Simulation summary

the aqueous reaction H2O2 + Si(OH)(PH2)(SiH3)2 → H2O + Si(OH)(PH2)(SiH3)(OSiH3), undissociated molecules at 1 mol/L in pure water, no explicit solvent by LC-ωPBE-D3(BJ)/SMD//B3LYP-D4 (remark: checked against only a few measurements) => Gibbs free energy change for the reaction at 25 °C -514.0 kJ mol⁻¹